Simulation summary

## Sr<sub>2</sub>AuIn (P2<sub>1</sub>/m, monoclinic)
r2SCAN meta-GGA results
EFG tensor eigenvalue V<sub>zz</sub> for In: -10.3 ×10²¹ V/m²
EFG asymmetry parameter η at the In site: 0.18
magnitude of e²qQ/h at the In site: 193 MHz
highest In NQR frequency: 32.0 MHz

## YCu<sub>2</sub>Si<sub>2</sub> (I4/mmm, tetragonal)
r2SCAN meta-GGA results
EFG tensor eigenvalue V<sub>zz</sub> for Si: 1.14 ×10²¹ V/m²
EFG asymmetry parameter η at the Si site: 0.00

## RaSr<sub>3</sub>Pb<sub>2</sub> (Pmc2<sub>1</sub>, orthorhombic)
r2SCAN meta-GGA results
EFG tensor eigenvalue V<sub>zz</sub> for Ra: 13.7 ×10²¹ V/m²
EFG asymmetry parameter η at the Ra site: 0.33

## Sc<sub>3</sub>RuCu<sub>2</sub> (Cmmm, orthorhombic)
r2SCAN meta-GGA results
EFG tensor eigenvalue V<sub>zz</sub> for Ru: 1.75 ×10²¹ V/m²
EFG asymmetry parameter η at the Ru site: 0.26
magnitude of e²qQ/h at the Ru site: 19.5 MHz
highest Ru NQR frequency: 5.77 MHz

## ZnGaSn2 (R3m)
r2SCAN meta-GGA results
EFG tensor eigenvalue V<sub>zz</sub> for Zn: 0.17 ×10²¹ V/m²
EFG asymmetry parameter η at the Zn site: 0.00
magnitude of e²qQ/h at the Zn site: 0.489 MHz
highest Zn NQR frequency: 0.147 MHz
EFG tensor eigenvalue V<sub>zz</sub> for Ga: 0.88 ×10²¹ V/m²
EFG asymmetry parameter η at the Ga site: 0.00

## Tl<sub>3</sub>Bi<sub>3</sub>PuS<sub>8</sub> (R-3m, rhombohedral)
r2SCAN+rVV10 results
EFG tensor eigenvalue V<sub>zz</sub> for Tl: -7.62 ×10²¹ V/m²
EFG asymmetry parameter η at the Tl site: 0.13
EFG tensor eigenvalue V<sub>zz</sub> for Bi: 5.31 ×10²¹ V/m²
EFG asymmetry parameter η at the Bi site: 0.94
magnitude of e²qQ/h at the Bi site: 54.2 MHz
highest Bi NQR frequency: 8.34 MHz

## ScTi<sub>2</sub>In (Ama2, orthorhombic)
r2SCAN meta-GGA results
EFG tensor eigenvalue V<sub>zz</sub> for Sc: -0.98 ×10²¹ V/m²
EFG asymmetry parameter η at the Sc site: 0.45
magnitude of e²qQ/h at the Sc site: 5.23 MHz
highest Sc NQR frequency: 1.10 MHz
EFG tensor eigenvalue V<sub>zz</sub> for In: 0.37 ×10²¹ V/m²
EFG asymmetry parameter η at the In site: 0.17

## C<sub>24</sub>H<sub>38</sub>Br<sub>2</sub>NiO<sub>2</sub>P<sub>2</sub> (P-1, triclinic)
r2SCAN+rVV10 results
EFG tensor eigenvalue V<sub>zz</sub> for Ni: -13.1 ×10²¹ V/m²
EFG asymmetry parameter η at the Ni site: 0.44
magnitude of e²qQ/h at the Ni site: 51.3 MHz
highest Ni NQR frequency: 26.5 MHz
EFG tensor eigenvalue V<sub>zz</sub> for P: 12.6 ×10²¹ V/m²
EFG asymmetry parameter η at the P site: 0.58

## ThGa<sub>2</sub> (P6/mmm, hexagonal)
r2SCAN meta-GGA results
EFG tensor eigenvalue V<sub>zz</sub> for Th: 9.49 ×10²¹ V/m²
EFG asymmetry parameter η at the Th site: 0.00
magnitude of e²qQ/h at the Th site: 714 MHz
highest Th NQR frequency: 214 MHz
EFG tensor eigenvalue V<sub>zz</sub> for Ga: -2.26 ×10²¹ V/m²
EFG asymmetry parameter η at the Ga site: 0.00

## KNa<sub>2</sub>GaI<sub>4</sub> (P2/m, monoclinic)
r2SCAN+rVV10 results
EFG tensor eigenvalue V<sub>zz</sub> for K: -0.30 ×10²¹ V/m²
EFG asymmetry parameter η at the K site: 0.60
magnitude of e²qQ/h at the K site: 0.443 MHz
highest K NQR frequency: 0.234 MHz
EFG tensor eigenvalue V<sub>zz</sub> for Ga: -0.30 ×10²¹ V/m²
EFG asymmetry parameter η at the Ga site: 0.52

## Mn<sub>2</sub>Co<sub>5</sub>GeB<sub>2</sub> (P4/mbm, tetragonal)
r2SCAN meta-GGA results
EFG tensor eigenvalue V<sub>zz</sub> for Mn: 2.88 ×10²¹ V/m²
EFG asymmetry parameter η at the Mn site: 0.89
magnitude of e²qQ/h at the Mn site: 23.0 MHz
highest Mn NQR frequency: 6.19 MHz
EFG tensor eigenvalue V<sub>zz</sub> for Ge: 5.44 ×10²¹ V/m²
EFG asymmetry parameter η at the Ge site: 0.00

## NaAgMoO<sub>4</sub> (Pnma, orthorhombic)
r2SCAN meta-GGA results
EFG tensor eigenvalue V<sub>zz</sub> for Na: 1.08 ×10²¹ V/m²
EFG asymmetry parameter η at the Na site: 0.58
magnitude of e²qQ/h at the Na site: 2.71 MHz
highest Na NQR frequency: 1.43 MHz
EFG tensor eigenvalue V<sub>zz</sub> for Ag: 10.0 ×10²¹ V/m²
EFG asymmetry parameter η at the Ag site: 0.59

## LiTlCdO<sub>3</sub> (P2<sub>1</sub>/m, monoclinic)
r2SCAN meta-GGA results
EFG tensor eigenvalue V<sub>zz</sub> for Li: -0.10 ×10²¹ V/m²
EFG asymmetry parameter η at the Li site: 0.50
magnitude of e²qQ/h at the Li site: 0.096 MHz
highest Li NQR frequency: 0.050 MHz
EFG tensor eigenvalue V<sub>zz</sub> for Tl: 14.1 ×10²¹ V/m²
EFG asymmetry parameter η at the Tl site: 0.14

## Cu<sub>2</sub>HgMnSe<sub>4</sub> (I-42m, tetragonal)
r2SCAN meta-GGA results
EFG tensor eigenvalue V<sub>zz</sub> for Cu: -0.41 ×10²¹ V/m²
EFG asymmetry parameter η at the Cu site: 0.00
magnitude of e²qQ/h at the Cu site: 2.20 MHz
highest Cu NQR frequency: 1.10 MHz
EFG tensor eigenvalue V<sub>zz</sub> for Mn: -2.02 ×10²¹ V/m²
EFG asymmetry parameter η at the Mn site: 0.00

## MoZnSn4 (I4/mcm)
r2SCAN meta-GGA results
EFG tensor eigenvalue V<sub>zz</sub> for Mo: 1.77 ×10²¹ V/m²
EFG asymmetry parameter η at the Mo site: 0.00
magnitude of e²qQ/h at the Mo site: 0.943 MHz
highest Mo NQR frequency: 0.283 MHz
EFG tensor eigenvalue V<sub>zz</sub> for Zn: -9.25 ×10²¹ V/m²
EFG asymmetry parameter η at the Zn site: 0.00

## Y2MnSe4 (Fd-3m)
r2SCAN+rVV10 results
EFG tensor eigenvalue V<sub>zz</sub> for Y: 1.07 ×10²¹ V/m²
EFG asymmetry parameter η at the Y site: 0.01
EFG tensor eigenvalue V<sub>zz</sub> for Mn: 0.00 ×10²¹ V/m²
EFG tensor eigenvalue V<sub>zz</sub> for Se: 8.33 ×10²¹ V/m²
EFG asymmetry parameter η at the Se site: 0.00

## CuMn<sub>3</sub>O<sub>8</sub> (R-3m, rhombohedral)
r2SCAN+U results
EFG tensor eigenvalue V<sub>zz</sub> for Cu: 7.01 ×10²¹ V/m²
EFG asymmetry parameter η at the Cu site: 0.30
magnitude of e²qQ/h at the Cu site: 37.3 MHz
highest Cu NQR frequency: 18.9 MHz
EFG tensor eigenvalue V<sub>zz</sub> for Mn: -3.20 ×10²¹ V/m²
EFG asymmetry parameter η at the Mn site: 0.80

## Nb<sub>5</sub>Te<sub>4</sub> (I4/m, tetragonal)
r2SCAN meta-GGA results
EFG tensor eigenvalue V<sub>zz</sub> for Te: 8.46 ×10²¹ V/m²
EFG asymmetry parameter η at the Te site: 0.41

## Ba<sub>8</sub>RhPdPt<sub>2</sub> (Cmmm, orthorhombic)
r2SCAN meta-GGA results
EFG tensor eigenvalue V<sub>zz</sub> for Rh: -1.70 ×10²¹ V/m²
EFG asymmetry parameter η at the Rh site: 0.64
EFG tensor eigenvalue V<sub>zz</sub> for Pd: -3.38 ×10²¹ V/m²
EFG asymmetry parameter η at the Pd site: 0.77
magnitude of e²qQ/h at the Pd site: 53.9 MHz
highest Pd NQR frequency: 14.8 MHz

## NdZnPO (R-3m, rhombohedral)
r2SCAN meta-GGA results
EFG tensor eigenvalue V<sub>zz</sub> for Zn: 2.66 ×10²¹ V/m²
EFG asymmetry parameter η at the Zn site: 0.00
magnitude of e²qQ/h at the Zn site: 7.84 MHz
highest Zn NQR frequency: 2.35 MHz
EFG tensor eigenvalue V<sub>zz</sub> for P: -0.46 ×10²¹ V/m²
EFG asymmetry parameter η at the P site: 0.00

## Sr5NbN4F2 (Amm2)
r2SCAN meta-GGA results
EFG tensor eigenvalue V<sub>zz</sub> for Nb: 0.40 ×10²¹ V/m²
EFG asymmetry parameter η at the Nb site: 0.06
magnitude of e²qQ/h at the Nb site: 3.11 MHz
highest Nb NQR frequency: 0.519 MHz
EFG tensor eigenvalue V<sub>zz</sub> for F: -1.63 ×10²¹ V/m²
EFG asymmetry parameter η at the F site: 0.38

## Pd<sub>3</sub>InSn<sub>2</sub> (Cmcm, orthorhombic)
r2SCAN meta-GGA results
EFG tensor eigenvalue V<sub>zz</sub> for In: 7.07 ×10²¹ V/m²
EFG asymmetry parameter η at the In site: 0.52
magnitude of e²qQ/h at the In site: 132 MHz
highest In NQR frequency: 21.5 MHz
EFG tensor eigenvalue V<sub>zz</sub> for Sn: 7.38 ×10²¹ V/m²
EFG asymmetry parameter η at the Sn site: 0.43

## SrGa<sub>2</sub>As<sub>2</sub> (P6<sub>3</sub>/mmc, hexagonal)
r2SCAN meta-GGA results
EFG tensor eigenvalue V<sub>zz</sub> for Sr: -0.32 ×10²¹ V/m²
EFG asymmetry parameter η at the Sr site: 0.00
magnitude of e²qQ/h at the Sr site: 2.35 MHz
highest Sr NQR frequency: 0.392 MHz
EFG tensor eigenvalue V<sub>zz</sub> for Ga: -6.48 ×10²¹ V/m²
EFG asymmetry parameter η at the Ga site: 0.00

## La<sub>2</sub>SeS<sub>2</sub> (P-3m1, trigonal)
r2SCAN+rVV10 results
EFG tensor eigenvalue V<sub>zz</sub> for S: 0.25 ×10²¹ V/m²
EFG asymmetry parameter η at the S site: 0.00
magnitude of e²qQ/h at the S site: 0.415 MHz
highest S NQR frequency: 0.207 MHz

## C<sub>18</sub>H<sub>20</sub>Cl<sub>6</sub>N<sub>2</sub>O<sub>2</sub>Pt (P-1, triclinic)
r2SCAN+rVV10 results
EFG tensor eigenvalue V<sub>zz</sub> for N: 2.45 ×10²¹ V/m²
EFG asymmetry parameter η at the N site: 0.21
magnitude of e²qQ/h at the N site: 1.21 MHz
highest N NQR frequency: 0.975 MHz
EFG tensor eigenvalue V<sub>zz</sub> for O: -14.0 ×10²¹ V/m²
EFG asymmetry parameter η at the O site: 0.83

## Pd5Si (Cmcm)
r2SCAN meta-GGA results
EFG tensor eigenvalue V<sub>zz</sub> for Si: 2.75 ×10²¹ V/m²
EFG asymmetry parameter η at the Si site: 0.02

## C<sub>10</sub>H<sub>12</sub>Cl<sub>2</sub>N<sub>2</sub>Si (C2/c, monoclinic)
r2SCAN+rVV10 results
EFG tensor eigenvalue V<sub>zz</sub> for Cl: 12.6 ×10²¹ V/m²
EFG asymmetry parameter η at the Cl site: 0.05
magnitude of e²qQ/h at the Cl site: 25.0 MHz
highest Cl NQR frequency: 12.5 MHz

## NaLi<sub>2</sub>PdCl<sub>6</sub> (P1, triclinic)
r2SCAN meta-GGA results
EFG tensor eigenvalue V<sub>zz</sub> for Na: -0.50 ×10²¹ V/m²
EFG asymmetry parameter η at the Na site: 0.40
magnitude of e²qQ/h at the Na site: 1.27 MHz
highest Na NQR frequency: 0.650 MHz

## CaRhF<sub>6</sub> (P312, trigonal)
r2SCAN meta-GGA results
EFG tensor eigenvalue V<sub>zz</sub> for F: 16.8 ×10²¹ V/m²
EFG asymmetry parameter η at the F site: 0.20

## La<sub>3</sub>NiZn<sub>2</sub> (Pnma, orthorhombic)
r2SCAN meta-GGA results
EFG tensor eigenvalue V<sub>zz</sub> for Ni: 5.23 ×10²¹ V/m²
EFG asymmetry parameter η at the Ni site: 0.98
magnitude of e²qQ/h at the Ni site: 20.5 MHz
highest Ni NQR frequency: 11.8 MHz

## Zr<sub>2</sub>TiRh<sub>2</sub>In<sub>3</sub> (Amm2, orthorhombic)
r2SCAN meta-GGA results
EFG tensor eigenvalue V<sub>zz</sub> for Zr: 7.83 ×10²¹ V/m²
EFG asymmetry parameter η at the Zr site: 0.20
magnitude of e²qQ/h at the Zr site: 33.3 MHz
highest Zr NQR frequency: 9.92 MHz
EFG tensor eigenvalue V<sub>zz</sub> for Ti: 3.42 ×10²¹ V/m²
EFG asymmetry parameter η at the Ti site: 0.37

## TiTa<sub>3</sub>Mo<sub>2</sub> (P4/mmm, tetragonal)
r2SCAN meta-GGA results
EFG tensor eigenvalue V<sub>zz</sub> for Ti: -0.42 ×10²¹ V/m²
EFG asymmetry parameter η at the Ti site: 0.00
magnitude of e²qQ/h at the Ti site: 2.49 MHz
highest Ti NQR frequency: 0.534 MHz